Calculations on the (110) face of cubic ScIrBi (F4̄3m) (11.3 Å film) with vdW-DF3-opt1 (remark: doubtful: it includes the strain energy of another functional's geometry) yield an E_surf of 1.2 J/m².
Calculations on the (001) face of monoclinic NiCu (C2/m) (17.0 Å film) with vdW-DF-cx (remark: doubtful: it includes the strain energy of another functional's geometry) yield an E_surf of 2.6 J/m².
Calculations on the (001) face of orthorhombic Ta₅NbMo₆ (Immm) (20.3 Å film) with vdW-DF3-opt2 (remark: doubtful: it includes the strain energy of another functional's geometry) yield an E_surf of 3.0 J/m².
Calculations on the (112̄0) face of rhombohedral ordered AlP₀.₄Sb₀.₆ (R3m) (8.3 Å film) with hybrid DFT (HSE06) yield an E_surf of 0.6 J/m².
With DFT (PBEsol), we obtain for the (101̄0) face of beta-niobium hemicarbide (P3̄1m) (20.2 Å film) an E_surf of 3.3 J/m².
With DFT (PBEsol), we obtain for the (100) face of triclinic Pb₂AuI₇ (P1̄) (4.3 Å film) an E_surf of 0.1 J/m².
With vdW-DF-cx, we obtain for the (112̄0) face of rhombohedral IrRh₂Pt (R3̄m) (6.8 Å film) (remark: doubtful: it includes the strain energy of another functional's geometry) an E_surf of 3.2 J/m².
With rMS-RPBEl, we obtain for the (100) face of tetragonal Ag₂CuInSe₄ (I4̄2m) (14.2 Å film) (remark: doubtful: it includes the strain energy of another functional's geometry) an E_surf of 0.1 J/m².